With HSE12, we obtain for Mg3LaY2Ag3 (space group Amm2) (remark: doubtful: it includes the strain energy of another functional's geometry) an alloy formation enthalpy from the P-62m parent compounds MgLaAg and MgYAg of 5.089 meV per atom. Calculations on Mg3La2YAg3 (space group Amm2) with LAK (remark: doubtful: it includes the strain energy of another functional's geometry) yield an alloy formation enthalpy from the P-62m parent compounds MgLaAg and MgYAg of 7.574 meV per atom.